Calculated properties

PBEsol on HSE06 geometries predicts that the N$_{O}$–Al$_{Si}$ center in zircon-type HfSiO$_{4}$ (charge +3, spin 1/2, about C1 symmetry, nucleus: O with 1 Si at 1.63 Å and 2 Hf at 2.11 to 2.33 Å, 2.85 Å from the atom with the most spin) has an a$_{iso}$(¹⁷O) of -4.26 MHz, an anisotropic ¹⁷O hyperfine coupling constant b (A∥ = a + 2b) of -2.09 MHz, an e²qQ/h for ¹⁷O of -2.76 MHz and an atomic spin population (Voronoi partitioning) of 0.013 electrons.

hybrid DFT (HSE06) predicts that the Mg$_{Hf}$–C$_{O}$ center in monoclinic HfO$_{2}$ (charge 0, spin 1, on the O site with 3 Hf at a mean 2.08 Å, about C1 symmetry, nucleus: O with 1 C at 1.33 Å, 1 Mg at 2.15 Å and 2 Hf at 2.18 to 2.73 Å, 1.33 Å from the atom with the most spin) (remark: the ground state is unsure) has an a$_{iso}$(¹⁷O) of -14.3 MHz, an anisotropic ¹⁷O hyperfine coupling constant b (A∥ = a + 2b) of 12.5 MHz, an e²qQ/h for ¹⁷O of -6.02 MHz, a η$_{EFG}$ of 0.39, an atomic spin population (Voronoi partitioning) of 0.284 electrons and a site-projected net spin of s character (PAW sphere) of 0.005 electrons.

r2SCAN on HSE06 geometries gives the Ta$_{i}$ defect in alpha-Al$_{2}$O$_{3}$ (charge 0, spin 1/2, about C1 symmetry, nucleus: O with 3 Al at 1.81 to 1.93 Å and 1 Ta at 2.18 Å, 2.18 Å from the atom with the most spin) (remark: in a test radical the isotropic part was over 25% off the all-electron value) an a$_{iso}$(¹⁷O) of -6.98 MHz and an anisotropic ¹⁷O hyperfine coupling constant b (A∥ = a + 2b) of -4.98 MHz.

r2SCAN on HSE06 geometries gives the Pt$_{Hf}$ defect in ordered Hf$_{0.5}$Zr$_{0.5}$O$_{2}$ in Pc, no. 7 (polar orthorhombic phase, Hf and Zr in alternate (001) planes, charge -1, spin 1/2, about C1 symmetry, nucleus: O with 2 Zr at 1.99 to 2.09 Å and 1 Pt at 2.20 Å, 2.2 Å from the atom with the most spin) (remark: in a test radical the isotropic part was over 25% off the all-electron value) an a$_{iso}$(¹⁷O) of -104 MHz and an anisotropic ¹⁷O hyperfine coupling constant b (A∥ = a + 2b) of -32.7 MHz.

PBEsol on HSE06 geometries predicts that the Tc$_{Si}$ defect in quartz (SiO$_{2}$) in P3$_{2}$21, no. 154 (charge 0, spin 1/2, about C2 symmetry, nucleus: O with 1 Si at 1.62 Å and 1 Tc at 1.85 Å, 1.85 Å from the atom with the most spin, mean of 2 alike) (remark: the ground state is unsure) has an a$_{iso}$(¹⁷O) of 1.06 MHz, an anisotropic ¹⁷O hyperfine coupling constant b (A∥ = a + 2b) of -9.92 MHz, an e²qQ/h for ¹⁷O of -3.92 MHz and an atomic spin population (Voronoi partitioning) of 0.062 electrons.

PBEsol on HSE06 geometries predicts that the K$_{Ga}$ defect in β-Ga$_{2}$O$_{3}$ (charge +2, spin 2, on the Ga site with 4 O at a mean 1.84 Å, about C1 symmetry, nucleus: O with 2 Ga at 1.87 to 1.96 Å and 1 K at 2.36 Å, 3.69 Å from the atom with the most spin) (remark: a lower, rearranged state exists; the ground state is unsure) has an a$_{iso}$(¹⁷O) of -8.47 MHz, an anisotropic ¹⁷O hyperfine coupling constant b (A∥ = a + 2b) of -23.4 MHz, an e²qQ/h for ¹⁷O of -8.66 MHz and an atomic spin population (Voronoi partitioning) of 0.627 electrons.

r2SCAN on HSE06 geometries predicts that Al on Ge's site next to a vacancy of O in rutile GeO2 in P42/mnm (charge 0, spin 1/2, about C2v symmetry, nucleus: O with 3 Ge at 1.87 to 1.93 Å, 1.87 Å from the atom with the most spin) (remark: this charge is never the stable one; in a test radical the isotropic part was over 25% off the all-electron value) has an a$_{iso}$(¹⁷O) of -161 MHz and an anisotropic ¹⁷O hyperfine coupling constant b (A∥ = a + 2b) of -16.3 MHz.

PBEsol on HSE06 geometries gives the F$_{i}$–Cl$_{O}$ center in m-ZrO$_{2}$ (charge +1, spin 1/2, on the O site with 3 Zr at a mean 2.09 Å, about C1 symmetry, nucleus: O with 3 Zr at 2.05 to 2.16 Å, 4.6 Å from the atom with the most spin) (remark: this charge is never the stable one) an a$_{iso}$(¹⁷O) of -5.55 MHz, an anisotropic ¹⁷O hyperfine coupling constant b (A∥ = a + 2b) of -11.0 MHz, an e²qQ/h for ¹⁷O of -0.54 MHz and an atomic spin population (Voronoi partitioning) of 0.071 electrons.

PBEsol on HSE06 geometries gives the S$_{O}$ defect in MgO (charge +1, spin 1/2, about D2h symmetry, nucleus: O with 6 Mg at 2.10 to 2.14 Å, 3.0 Å from the atom with the most spin, mean of 8 alike) an a$_{iso}$(¹⁷O) of -1.01 MHz, an anisotropic ¹⁷O hyperfine coupling constant b (A∥ = a + 2b) of -4.27 MHz, an e²qQ/h for ¹⁷O of -0.52 MHz and an atomic spin population (Voronoi partitioning) of 0.026 electrons.

DD-PBE0 on HSE06 geometries gives the Y$_{La}$–Hf$_{La}$ center in A-La$_{2}$O$_{3}$ (charge 0, spin 1/2, about C1 symmetry, nucleus: O with 1 Y at 2.22 Å and 3 La at 2.34 to 2.38 Å, 4.45 Å from the atom with the most spin, mean of 2 alike) an a$_{iso}$(¹⁷O) of -3.05 MHz, an anisotropic ¹⁷O hyperfine coupling constant b (A∥ = a + 2b) of -3.80 MHz, an e²qQ/h for ¹⁷O of 0.69 MHz and an atomic spin population (Voronoi partitioning) of 0.065 electrons.

PBEsol on HSE06 geometries predicts that the Ti$_{In}$–N$_{O}$ center in bixbyite In$_{2}$O$_{3}$ in Ia$\bar{3}$, no. 206 (charge +1, spin 1/2, on the In site with 6 O at a mean 2.19 Å, about C1 symmetry, nucleus: O with 4 In at 2.14 to 2.23 Å, 2.87 Å from the atom with the most spin) (remark: this charge is never the stable one) has an a$_{iso}$(¹⁷O) of -4.59 MHz, an anisotropic ¹⁷O hyperfine coupling constant b (A∥ = a + 2b) of -7.07 MHz, an e²qQ/h for ¹⁷O of 1.00 MHz and an atomic spin population (Voronoi partitioning) of 0.042 electrons.

hybrid DFT (HSE06) gives the Au$_{Ti}$ defect in antiferrodistortive SrTiO$_{3}$ (charge 0, spin 1/2, about C1 symmetry, nucleus: O with 1 Ti at 1.95 Å, 1 Au at 1.99 Å and 3 Sr at 2.63 to 2.81 Å, 1.99 Å from the atom with the most spin) (remark: this charge is never the stable one; some of the distortion may be the host's own) an a$_{iso}$(¹⁷O) of -14.0 MHz, an anisotropic ¹⁷O hyperfine coupling constant b (A∥ = a + 2b) of -4.60 MHz, an e²qQ/h for ¹⁷O of -8.15 MHz, a η$_{EFG}$ of 0.03, an atomic spin population (Voronoi partitioning) of 0.023 electrons and a site-projected net spin of s character (PAW sphere) of 0.002 electrons.

PBEsol on HSE06 geometries gives the V$_{O}$–Al$_{Y}$ center in cubic Y$_{2}$O$_{3}$ (charge +1, spin 1/2, on the Y site with 6 O at a mean 2.28 Å, about C1 symmetry, nucleus: O with 1 Al at 1.87 Å and 3 Y at 2.37 to 2.53 Å, 2.37 Å from the atom with the most spin) an a$_{iso}$(¹⁷O) of -15.8 MHz, an anisotropic ¹⁷O hyperfine coupling constant b (A∥ = a + 2b) of -1.70 MHz, an e²qQ/h for ¹⁷O of -2.40 MHz and an atomic spin population (Voronoi partitioning) of 0.037 electrons.

r2SCAN on HSE06 geometries gives the Fe$_{Ti}$ defect in rutile (TiO$_{2}$) (charge -1, spin 5/2, about D2h symmetry, nucleus: O with 3 Ti at 1.95 to 1.98 Å, 4.52 Å from the atom with the most spin, mean of 2 alike) (remark: in a test radical the isotropic part was over 25% off the all-electron value) an a$_{iso}$(¹⁷O) of -0.32 MHz and an anisotropic ¹⁷O hyperfine coupling constant b (A∥ = a + 2b) of -0.19 MHz.

hybrid DFT (HSE06) gives the Ru$_{Zn}$ defect in ZnO (charge 0, spin 2, about Cs symmetry, nucleus: O with 3 Zn at 1.95 to 1.98 Å and 1 Ru at 2.08 Å, 2.08 Å from the atom with the most spin, mean of 2 alike) an a$_{iso}$(¹⁷O) of -12.7 MHz, an anisotropic ¹⁷O hyperfine coupling constant b (A∥ = a + 2b) of -1.05 MHz, an e²qQ/h for ¹⁷O of 0.73 MHz, a η$_{EFG}$ of 0.49, an atomic spin population (Voronoi partitioning) of 0.177 electrons and a site-projected net spin of s character (PAW sphere) of 0.006 electrons.